r2SCAN+U run on NaV4O8 (space group Cm, #8) finished: relative volume increase over the lattice with all sodium extracted = 0.2 %, average voltage for complete sodium deintercalation = 2.81 V, avg. E_bind of Na in the lattice = 2.81 eV atom⁻¹, energy above competing phases after complete Na removal = 54 meV per atom, maximum strain on full Na extraction = 2.2 %